First-principles data

Compound, Symmetry, System, Functional, Remark, Result
tetragonal TaNbGeSi3, No. 99, (001)-oriented surface, PBEsol, -, surface formation energy 1.66 J m-2
Li6Sn4S5, C2/m, -, r²SCAN+rVV10, -, formation energy per atom -0.98 eV/atom
trigonal NaMgGeTe3, No. 162, "gap: HSE06, wavelength: 248, thickness: 500", "r²SCAN with independent particles and HSE06's gap, at long wavelengths", -, static refractive index in the independent-particle approximation 2.71; zero-frequency birefringence at the independent-particle level 0.423
tetragonal BaOsIrB2, No. 119, "double counting: fixed, kelvin: 600, wavelength: 248", r²SCAN+DMFT at 600 K with a fixed double counting, -, paramagnetic gap from the DMFT optics calculation 0.0 eV; reflectivity at 248 nm (DMFT) 31 %
monoclinic Li3LaI6, No. 12, -, r²SCAN+rVV10, -, magnetic moment 0.00 Bohr magnetons per atom
MgSb2I2, R-3m, -, HSE06+D3, -, calculated E_g^dir 1.94 eV; mass per unit volume 5.31 g/cm³; energy above the convex hull of competing phases 77 meV per atom
orthorhombic NaZn2InTe4, No. 31, -, r²SCAN, -, shear modulus 12 GPa; Young's modulus 32 GPa
monoclinic Fe2ZnAl3, No. 5, -, r²SCAN, -, maximum local magnetic moment 2.42 μB; saturation magnetization 0.00 T; modulus of the electron spin polarization P(E_F) 0.00 %; min(E_non-FM) − E_FM -14 meV per magnetic atom
rhombohedral TiSnCl6, No. 148, (2-1-13)-oriented surface, r²SCAN+rVV10, -, surface formation energy 0.24 J m-2
monoclinic CsSc2Te4, No. 10, (001)-oriented surface, r²SCAN, -, surface formation energy 0.17 J m-2
orthorhombic beryllium silicon nitride, No. 33, (110)-oriented surface, r²SCAN+rVV10, may be polar, surface formation energy 2.97 J m-2
LuYO3, P63cm, (21-30) surface, r²SCAN, -, surface formation energy 1.30 J m-2
tetragonal CuZnAuGeTe4, No. 82, -, HSE06+D3, -, formation energy per atom -0.17 eV/atom
tetragonal lutetium lithium fluoride, No. 125, -, r²SCAN, -, volume 11.3 Å3/atom
monoclinic MgAl3GeN5, No. 4, -, r²SCAN, -, "maximum longitudinal piezoelectric stress coefficient 1.34 C/m2; d_33,max 5.0 pC/N; maximum longitudinal piezoelectric voltage coefficient 56.0 mV m/N; max. piezoelectric shear coefficient d_shear 6.4 pC/N; hydrostatic piezoelectric coefficient d_h 0.6 pC/N; maximum thickness-extensional electromechanical coupling k_t² 5.9 %"
Li4Ag3Fe2Cr3O16, R3m, -, r²SCAN+U, -, maximum local magnetic moment 3.75 μB; saturation magnetization 0.04 T; modulus of the electron spin polarization P(E_F) 100 %; min(E_non-FM) − E_FM -140 meV per magnetic atom
monoclinic IrSi3As3, No. 8, -, r²SCAN, -, formation energy per atom -0.35 eV/atom
Ba2Sr2AsPH2, P21, (110) surface, r²SCAN+rVV10, -, surface formation energy 0.66 J m-2
monoclinic CoNi2Si6, No. 15, -, PBEsol, -, volume 12.7 Å3/atom
orthorhombic IrTaO4, No. 18, -, r²SCANh, -, volume 11.0 Å3/atom
rhombohedral CdZn3B6O13, No. 160, (11-20)-oriented surface, r²SCAN, -, surface formation energy 1.16 J m-2
tetragonal ZnBeTe2, No. 115, temperature: 300, r²SCAN+rVV10, -, "c-axis phonon thermal conductivity κ_ph at room temperature (Boltzmann transport equation, r²SCAN meta-GGA) 18.84 W m-1 K-1; increase in lattice thermal conductivity on isotopic purification at room temperature (dispersion-corrected r2SCAN) 9.4 %"
TaFe2Ru9Ga2Al4, C2/m, -, r²SCAN, -, magnetic moment 0.00 Bohr magnetons per atom
rhombohedral ScZrN2, No. 166, -, r²SCAN, -, calculated band-gap energy 0.00 eV